Calculated properties

According to PET-OMAD-S+D3(BJ) (machine-learned potential), a nanosheet of In2TeSe has a mixing enthalpy ΔH_mix with respect to InSe and InTe in the same 2D structure of 1.006 meV atom⁻¹.